Computed values

compound & symmetry & system & functional & result & experimental value \\
\hline
ZnSeO3·H2O & No. 14 & - & DFT-r2SCAN & mass density 3.86 g/cc; signed distance to the hull of all other phases (positive above) 4 meV per atom; cohesive energy 3.64 eV/atom & density = 3.886 g/cm³ (monoclinic, calculated from lattice parameters, X-ray density) \\
magnesium indium sulfide (Mg3In2S6) & No. 146 & temperature: 300, mass of: In, mass: 69.7 & Boltzmann equation in PET-MAD, on a structure that the potential relaxed and DFT didn't, with In's mass set to 69.7 & relative coherence contribution to the lattice thermal conductivity at room temperature (BTE, machine-learned potential, mass of one element modified) 2.24 %; four-phonon scattering fraction for heat-carrying phonons at room temperature (BTE, MLIP, one element's mass changed) 8.2 %; mean free path above which phonons carry half of the heat at room temperature (Boltzmann transport equation, machine-learned potential, altered mass for one element) 80.4 nm; a-axis lattice thermal conductivity at room temperature (BTE, machine-learned potential, atomic mass of one element modified) 5.65 W/(m K); κL along b at room temperature (BTE, MLIP, one element's mass modified) 5.65 W/(m K); c-axis κL at room temperature (MLIP, phonon BTE, one element's mass modified) 6.66 W/(m K) & - \\